DFT results

DFT (PBEsol) run on tetragonal Hf2 Sb3 Sn1 in P-4m2, No. 115 finished: formation energy per atom = -0.43 eV atom⁻¹
RPA@r²SCAN run on Cu3Ga in I4/mmm finished: formation energy per atom = -0.12 eV atom⁻¹
DFT (r2SCAN) run on MgAg3B in P63/mmc finished: formation energy per atom = 0.29 eV atom⁻¹
DFT-LDA run on alpha-zinc pyrovanadate (remark: doubtful: it includes the strain energy of another functional's geometry) finished: formation energy per atom = -2.30 eV atom⁻¹